Calculated properties

1. Ca1 Mg1 Sb1 [No. 139]: optB88-vdW E_f -0.83 eV per atom
2. W2GeSi3 [C2]: r²SCAN+rVV10 (remark: doubtful: it includes the strain energy of another functional's geometry) E_f -0.06 eV per atom
3. Br2 Cs1 In1 [No. 15]: DFT (PBEsol) E_f -1.29 eV per atom
4. Sr3Ca3Pt3Ag2Au [C2]: SevenNet-0 (machine-learned potential) E_f -0.66 eV per atom